DFT results

r²SCAN+rVV10 shifted to the HSE06 gap gives Pb3(BO3)2 (C2/m) a photon energy at which the direct absorption coefficient reaches 1 μm⁻¹ of 3.95 eV, a theoretical E_onset − Eg of 0.20 eV, a photon energy at which the direct absorption coefficient reaches 10 μm⁻¹ of 4.34 eV, a direct contribution to the absorption coefficient at 589 nm of 0.00 per μm and a theoretical maximum power conversion efficiency of a 0.5 μm thick solar cell from direct absorption of 0.0 %.